DFT results

Compound & Symmetry & System & Theory & Remark & Result \\
\hline
Na$_9$Ga$_4$ & Cmcm, no. 63 & -4.5% biaxial strain in the (001) plane & r²SCAN+D4 & - & average DOS within approximately ±0.4 eV of the Fermi level 0.426 states/eV per atom \\
AuNiSe$_2$ & Amm2, no. 38 & at 1.5 GPa & DFT (PBEsol) & - & average DOS within approximately ±0.4 eV of the Fermi level 0.714 states/eV per atom \\
Au$_3$InSn$_4$ & P$\bar{3}$m1, no. 164 & - & DFT (PBE) & - & average DOS within approximately ±0.4 eV of the Fermi level 0.409 states/eV per atom \\
RuCo$_2$NiSi$_8$ & Cmmm, no. 65 & +2% biaxial strain in the (001) plane & LAK & - & average DOS within approximately ±0.4 eV of the Fermi level 0.309 states/eV per atom \\
Pb$_3$H$_5$Br & Cmc2$_1$, no. 36 & at 4.5 GPa & DFT-LDA & - & average DOS within approximately ±0.4 eV of the Fermi level 0.117 states/eV per atom \\
Ta3W2Cr3N4 & P4mm & - & DFT (PBEsol) & - & average DOS within approximately ±0.4 eV of the Fermi level 0.385 states/eV per atom \\
HfNb$_3$O$_8$ & Immm, no. 71 & - & r2SCAN meta-GGA & - & average DOS within approximately ±0.4 eV of the Fermi level 0.430 states/eV per atom \\
Ga$_2$NAs & Cm, no. 8 & +0.5% biaxial strain in the (001) plane & r²SCAN+D4 & - & average DOS within approximately ±0.4 eV of the Fermi level 0.053 states/eV per atom \\
Ga$_6$SbPS$_4$ & C2/m, no. 12 & - & PBE+D3(BJ) & - & average DOS within approximately ±0.4 eV of the Fermi level 0.279 states/eV per atom \\
HfTi3Si8 & C222 & -3.6% biaxial strain in the (001) plane, other dimensions held & DFT (PBE) & - & average DOS within approximately ±0.4 eV of the Fermi level 0.329 states/eV per atom; avg. in-plane stress (+ = tension) -18.64 GPa \\
Sr$_5$Al$_9$ & R$\bar{3}$m, no. 166 & - & r²SCAN+rVV10 & - & average DOS within approximately ±0.4 eV of the Fermi level 0.409 states/eV per atom \\
MnNbS$_4$ & Amm2, no. 38 & +1.6% biaxial strain in the (100) plane & DFT (PBE) & doubtful & average DOS within approximately ±0.4 eV of the Fermi level 0.438 states/eV per atom \\
HoPtBi & F-43m & - & DFT (PBEsol) & doubtful: the average over energy may be far from the value at the Fermi level itself, and can even change the other way & average DOS within approximately ±0.4 eV of the Fermi level 1.641 states/eV per atom \\
AuTlMn$_3$O$_8$ & Cm, no. 8 & - & DFT (PBEsol) & - & average DOS within approximately ±0.4 eV of the Fermi level 0.245 states/eV per atom; near-E$_F$ spin polarization -0.92 %; highest spin magnetic moment among all atomic sites 2.676 μ_B \\
titanium aluminide & Pmm2, no. 25 & - & DFT-LDA & - & average DOS within approximately ±0.4 eV of the Fermi level 1.094 states/eV per atom \\
Hf3Zr5N8 & P-6m2 & P-6m2 order with 38% unlike pairs & DFT-LDA & - & average DOS within approximately ±0.4 eV of the Fermi level 0.248 states/eV per atom; energy difference ΔE with respect to the P3m1 ordered configuration -0.515 meV/atom \\
Li$_3$Ni$_3$TeO$_8$ & R$\bar{3}$m, no. 166 & -0.8% biaxial strain in the (0001) plane & DFT (PBEsol) & - & average DOS within approximately ±0.4 eV of the Fermi level 0.237 states/eV per atom; near-E$_F$ spin polarization 75.41 %; highest spin magnetic moment among all atomic sites 1.266 μ_B; strain-induced change in total energy 1.463 meV/atom; avg. in-plane stress (+ = tension) -2.577 GPa \\
NbSn$_3$Se$_8$ & P$\bar{6}$m2, no. 187 & +2.4% uniaxial strain along [11-20], other dimensions held & rev-vdW-DF2 & - & average DOS within approximately ±0.4 eV of the Fermi level 0.466 states/eV per atom \\
MnCd$_3$ & P4/mmm, no. 123 & +1.5% shear strain between [100] and [001] & DFT (PBE) & - & average DOS within approximately ±0.4 eV of the Fermi level 0.519 states/eV per atom; highest spin magnetic moment among all atomic sites 3.691 μ_B; strain-induced change in total energy 0.473 meV/atom; shear stress 0.504 GPa \\
V$_2$WTiO$_8$ & Pm, no. 6 & - & TPSS & - & average DOS within approximately ±0.4 eV of the Fermi level 0.344 states/eV per atom; near-E$_F$ spin polarization 72.29 %; highest spin magnetic moment among all atomic sites 1.552 μ_B \\
Hf$_5$As$_5$O$_2$ & C2/m, no. 12 & - & DFT-LDA & - & average DOS within approximately ±0.4 eV of the Fermi level 0.438 states/eV per atom \\
MnPt$_3$Ni$_2$ & P2/m, no. 10 & - & WC & - & average DOS within approximately ±0.4 eV of the Fermi level 1.316 states/eV per atom; near-E$_F$ spin polarization 21.23 %; highest spin magnetic moment among all atomic sites 3.306 μ_B \\
Nb$_6$AlSiC$_4$ & P$\bar{6}$m2, no. 187 & - & WC & - & average DOS within approximately ±0.4 eV of the Fermi level 0.379 states/eV per atom \\
Tl-2201 & I4/mmm, no. 139 & - & DFT-LDA & doubtful & average DOS within approximately ±0.4 eV of the Fermi level 0.152 states/eV per atom \\
Ta5NbRu6 & C2/m & at 4 GPa & WC & - & average DOS within approximately ±0.4 eV of the Fermi level 0.840 states/eV per atom \\
Co$_4$Cu$_3$ & P3m1, no. 156 & - & DFT (PBE) & - & average DOS within approximately ±0.4 eV of the Fermi level 0.764 states/eV per atom; near-E$_F$ spin polarization -52.22 %; highest spin magnetic moment among all atomic sites 1.599 μ_B \\
Co7PtPd6 & P4/mmm & at 4 GPa & vdW-DF2 & - & average DOS within approximately ±0.4 eV of the Fermi level 1.161 states/eV per atom; near-E$_F$ spin polarization -74.68 %; highest spin magnetic moment among all atomic sites 1.825 μ_B \\
PbSi2C2Sn & P3m1 & -3.6% uniaxial strain along [0001], other dimensions held & rev-vdW-DF2 & - & average DOS within approximately ±0.4 eV of the Fermi level 0.260 states/eV per atom; uniaxial tensile stress (negative in compression) -4.985 GPa \\
VSn2NbS8 & P2/m & - & LAK & - & average DOS within approximately ±0.4 eV of the Fermi level 0.177 states/eV per atom; near-E$_F$ spin polarization 70.33 %; highest spin magnetic moment among all atomic sites 1.627 μ_B \\
Ca$_3$BiVO$_7$ & I4mm, no. 107 & - & DFT (PBE) & - & average DOS within approximately ±0.4 eV of the Fermi level 0.190 states/eV per atom; near-E$_F$ spin polarization 62.69 %; highest spin magnetic moment among all atomic sites 0.930 μ_B \\
AlBN$_2$ & P3m1, no. 156 & at 1.5 GPa & PBE+D3(BJ) & doubtful & average DOS within approximately ±0.4 eV of the Fermi level 0.249 states/eV per atom \\
Ga$_3$B$_3$N$_5$P & P3m1, no. 156 & - & DFT-LDA & doubtful & average DOS within approximately ±0.4 eV of the Fermi level 0.122 states/eV per atom \\